Calculated properties

In2Al3Sb5 (Cm), neutral Sb interstitial, 30-atom cell by PBE => maximum change in position of a host atom 1.416 angstrom
Si4CGe3 (Amm2, #38), H_{i}^× defect, supercell of 32 atoms by PBEsol => maximum change in position of a host atom 1.488 angstrom
Al3PAs2 (Imm2), neutral P interstitial, 54-atom cell by r2SCAN => maximum change in position of a host atom 0.684 angstrom
ZnMgSeTe (P3m1), neutral Te interstitial, 36-atom cell by PBE => maximum change in position of a host atom 1.526 angstrom
hafnium nitride chloride (R-3m, #166), F_{i}^× defect, supercell of 24 atoms by PBE+D3(BJ) => maximum change in position of a host atom 1.357 angstrom
hcp silver, B_{i}^× defect, -0.75% biaxial strain in the (0001) plane, 36-atom supercell by PBE => maximum change in position of a host atom 0.112 angstrom
Ga2S2Te (I41md), neutral Cu interstitial, 30-atom cell by PBEsol => maximum change in position of a host atom 0.120 angstrom
hafnia (P-3m1, #164), Hf_{i}^× defect, supercell of 27 atoms by r2SCAN+D3(BJ) => maximum change in position of a host atom 2.126 angstrom
LiC (Immm, #71), C_{i}^× defect, supercell of 32 atoms by PBE => maximum change in position of a host atom 0.999 angstrom
NaAg2 (Fd-3m), neutral O interstitial, 24-atom cell by PBE => maximum change in position of a host atom 0.207 angstrom
Si7C (Amm2), neutral O interstitial, 32-atom cell by r2SCAN => maximum change in position of a host atom 0.386 angstrom
HfW5N6 (P-31m), neutral H interstitial, 36-atom cell by PBE => maximum change in position of a host atom 0.098 angstrom
Na3AgIn2 (Fd-3m), neutral In interstitial, 24-atom cell by PBEsol => maximum change in position of a host atom 2.459 angstrom
ordered Zr0.75Ti0.25O2 (I-42m, #121), O_{i}^× defect, supercell of 24 atoms by PBEsol => maximum change in position of a host atom 0.688 angstrom
Ni3Al5 (P4/mmm, #123), H_{i}^× defect, supercell of 32 atoms by PBEsol => maximum change in position of a host atom 0.301 angstrom
Fe2Co3Ni3 (P-4m2), neutral O interstitial, 32-atom cell by LDA => maximum change in position of a host atom 0.164 angstrom
sodium hydroxide (Pbcm, #57), H_{i}^× defect, supercell of 24 atoms by PBEsol => maximum change in position of a host atom 1.384 angstrom
β-germanium nitride (P6_3/m, #176), Li_{i}^× defect, supercell of 28 atoms by PBEsol => maximum change in position of a host atom 0.150 angstrom
Si2N2O (Cmc21), neutral Si interstitial, 40-atom cell by PBEsol => maximum change in position of a host atom 0.598 angstrom
silica (P2_13, #198), V_{O}^× defect (site 2 of 2), supercell of 24 atoms by r2SCAN (remark: doubtful) => maximum change in position of a host atom 0.963 angstrom
ordered Si0.5Ge0.5 (Imm2, #44), Li_{i}^× defect, -1.2% biaxial strain in the (110) plane, 32-atom supercell by PBE => maximum change in position of a host atom 0.087 angstrom
3C-silicon carbide, Li_{i}^× defect, supercell of 32 atoms by r2SCAN => maximum change in position of a host atom 0.081 angstrom
NaYbS2 (R-3m), neutral Xe interstitial, 28-atom cell by r2SCAN => maximum change in position of a host atom 2.202 angstrom
altaite (lead telluride), O_{i}^× defect, supercell of 32 atoms by PBE => maximum change in position of a host atom 0.709 angstrom